First-principles data

[DFT (PBEsol)] monoclinic WCrB8 (C2/m): distance from boron to the closest atom in its first coordination shell = 1.743 angstrom, longest center-to-vertex distance in the B coordination polyhedron = 2.303 angstrom
[DFT (PBE)] monoclinic CrMnB8 (C2/m): distance from boron to the closest atom in its first coordination shell = 1.717 angstrom, longest center-to-vertex distance in the B coordination polyhedron = 2.206 angstrom
[DFT (PBEsol)] monoclinic B3N2P (Cm): distance from boron to the closest atom in its first coordination shell = 1.543 angstrom, longest center-to-vertex distance in the B coordination polyhedron = 1.675 angstrom
[PBE+D3(BJ)] monoclinic ScB7N8 (Cm): distance from boron to the closest atom in its first coordination shell = 1.390 angstrom, longest center-to-vertex distance in the B coordination polyhedron = 1.666 angstrom